* AgCu2NiCl6 (space group P-1): r2SCAN+U magnetic polarization J 0.056 T, spin polarization at the Fermi level 100 %
* MoV₅Si₂ (space group P4̄m2, No. 115): r2SCAN magnetic polarization J 0.071 T, spin polarization at the Fermi level -32 %
* Al₂Au₈Cr (space group C2/m, No. 12): r2SCAN magnetic polarization J 0.27 T, spin polarization at the Fermi level 23 %
* InFe₈Ti₃ (space group R3m, No. 160): r2SCAN magnetic polarization J 1.05 T, spin polarization at the Fermi level 3 %
* Ru₂MgY₂ (space group C2/c, No. 15): r2SCAN magnetic polarization J 0.091 T, spin polarization at the Fermi level -22 %
* NpPbTlBr₆ (space group P3̄1c, No. 163): r2SCAN+U magnetic polarization J 0.13 T
* Pu₂LaK₃S₆ (space group C2/m, No. 12): r2SCAN+rVV10 magnetic polarization J 0.35 T
* Mn₅HgBr₁₂ (space group C2/m, No. 12): r2SCAN+U+rVV10 magnetic polarization J 0.12 T
* Ca₄Cs₃F₁₂ (space group Im3̄m, No. 229): r2SCAN magnetic polarization J 0.032 T, spin polarization at the Fermi level -100 %
* Ga₅Ir₆Mn (space group Cmmm, No. 65): r2SCAN magnetic polarization J 0.33 T, spin polarization at the Fermi level 31 %
* PtMnCuO₆ (space group P3̄1c, No. 163): r2SCAN magnetic polarization J 0.39 T, spin polarization at the Fermi level -95 %
* InYLa (space group P6₃/mmc, No. 194): r2SCAN magnetic polarization J 0.13 T, spin polarization at the Fermi level 51 %
* Al₄PtFe₃ (space group P4/mmm, No. 123): r2SCAN magnetic polarization J 0.30 T, spin polarization at the Fermi level -44 %
* Rb5GdCr4O16 (space group P2/m): r2SCAN magnetic polarization J 0.19 T
* PuMnPbO₅ (space group C2/c, No. 15): r2SCAN+U magnetic polarization J 0.64 T
* Ca2AlTiO6 (space group P21/c): r2SCAN magnetic polarization J 0.11 T, spin polarization at the Fermi level -99 %
* Mn2FeGeN (space group P4/mmm): r2SCAN magnetic polarization J 0.51 T, spin polarization at the Fermi level -6 %
* Ac6PuO12 (space group R-3): r2SCAN+U magnetic polarization J 0.067 T
* MnNi2Au (space group P4/mmm): r2SCAN magnetic polarization J 1.18 T, spin polarization at the Fermi level -58 %
* Ga₃Ru₂CoSc₃ (space group P6̄2m, No. 189): r2SCAN magnetic polarization J 0.035 T, spin polarization at the Fermi level 7 %
* Ba6Sr2Pt (space group Fm-3m): r2SCAN magnetic polarization J 0.018 T, spin polarization at the Fermi level -11 %
* PuCa₂SrSe₄ (space group P2/m, No. 10): r2SCAN+rVV10 magnetic polarization J 0.32 T, spin polarization at the Fermi level 69 %
* SnNi₈Y₃ (space group R3m, No. 160): r2SCAN magnetic polarization J 0.023 T, spin polarization at the Fermi level -6 %
* RuNp₃Rb₂O₁₂ (space group P1̄, No. 2): r2SCAN+U magnetic polarization J 0.11 T